{"compound": "HfAu4Ga", "space_group": "Cmmm", "system": "(100) surface, 7.3 Å film", "method": "HSE06 hybrid DFT", "remark": "doubtful: it includes the strain energy of another functional's geometry", "surface energy [J/m2]": 1.09}
{"compound": "Zr₄CN₃(110) surface", "space_group": "P4/mmm, no. 123", "system": "6.9 Å film", "method": "r2SCAN meta-GGA", "surface energy [J/m2]": 1.57}